{"formula": "HfZrO4", "sg": "P-4m2", "case": "+0.8% uniaxial strain along [110]", "xc": "MACE-MPA-0 (machine-learned potential)", "mean atomic volume [Å^3/atom]": 12}
{"formula": "Hf3S4Se2", "sg": "P-3m1", "xc": "HSEsol", "computed minimum vertical band gap [eV]": 2.100}
{"formula": "MnFeNi2", "sg": "Pmmm", "case": "-1.2% biaxial strain in the (001) plane", "xc": "GGA-PBEsol", "mean atomic volume [Å^3/atom]": 11}
{"formula": "CuIn5S4Se4", "sg": "#35", "case": "uniaxial [010] strain of -3%", "xc": "r²SCAN", "maximum distance from In to its first-shell neighbors [Å]": 2.645, "mean transverse normal strain [%]": 0.727}